orthorhombic BiPd8Sr4Sb3 (Fmm2) was studied in BEEF-vdW (remark: doubtful: it includes the strain energy of another functional's geometry), where its E_mix (ref. SrPd2Bi and SrPd2Sb, both Pmmn) equals 0.275 meV atom⁻¹.